Simulation summary

Pd3Bi2S2 (space group I213) was studied in DFT-r2SCAN, where its volume equals 21.1 Å³ per atom.
Within DFT-r2SCAN, Mn3NiAl4 (space group P4/mmm, No. 123) is found to have a volume of 13.3 Å³ per atom.
Within DFT-r2SCAN, Sr5P9 (space group Fdd2) is found to have a volume of 24.6 Å³ per atom.
Within r2SCAN+rVV10, SrMgSnCl6 (space group P42nm, No. 102) is found to have a volume of 28.3 Å³ per atom.